Computed values

Compound  Symmetry  System  Functional  Remark  Result
Ni5Al6  No. 71  -  HSE12s  -  calculated band gap 0.00 eV
Ba2BiBr  No. 166  -  HSEsol  -  single-crystal elastic constant C33 22.73 GPa; single-crystal elastic constant C44 15.61 GPa; polycrystalline Poisson's ratio ν (Hill average) 0.257; isotropic aggregate VP 2.620 km s⁻¹; aggregate shear-wave velocity VS 1.498 km s⁻¹; ΘD (elastic) 142.9 K
AlB4As5  No. 44  -  HSE06 hybrid DFT  doubtful: it includes the strain energy of another functional's geometry  formation energy from the elements -0.10 eV atom⁻¹
Nb6MoPd  No. 139  -1% biaxial strain in the (110) plane  SOGGA  -  DOS within ~0.2 eV of EF 0.772 states/eV per atom
Ag2UO4  No. 65  -  r2SCAN meta-GGA  doubtful  hole eff. mass (directional harmonic avg.) 1.529 mₑ
NiGaO3  P63/mmc  -  HSE06 hybrid DFT  -  net magnetization 0.20 μB per atom
Al2S3  I41md  -  r2SCAN meta-GGA  -  bulk modulus K 35 GPa
Ag2CdGeS3Te  No. 6  -  r2SCAN meta-GGA  -  hole eff. mass (directional harmonic avg.) 0.714 mₑ; energy relative to the Cm ordering 3.802 meV/atom